Simulation summary

a wurtzite-type Al0.67Sc0.33N(0001) capacitor with Ti-terminated TiN(111) electrodes at zero bias (8 cation planes thick, ordered alloy with zigzag chains of the rarer cation, rock-salt TiN strained to fit the film, abrupt single-domain model, with Pt in place of the metal of the electrode's first plane at its top interface, polarized toward the top interface) was studied in PBEsol on r2SCAN+rVV10 geometries (remark: not checked against measurements; the electrode is strained by up to 5.6%; an electrode reconstructed), where its modification-induced shift of the top electron barrier height relative to the unmodified interface equals 0.49 eV.